Calculated properties

Task: estimate the DFT-r2SCAN result for InN in P63mc (wurtzite structure, in tension along [0001], other stresses relaxed).
Answer: d(In–N) of the most stretched bond at tensile strain ε = 12.5% 2.338 Å, d(In–N) of the most stretched bond at tensile strain ε = 15% 2.412 Å, d(In–N) of the most stretched bond at tensile strain ε = 16.3% 2.467 Å, d(In–N) of the most stretched bond at tensile strain ε = 16.9% 2.491 Å, d(In–N) of the most stretched bond at tensile strain ε = 17.5% 2.518 Å and d(In–N) of the most stretched bond at tensile strain ε = 18.1% 2.547 Å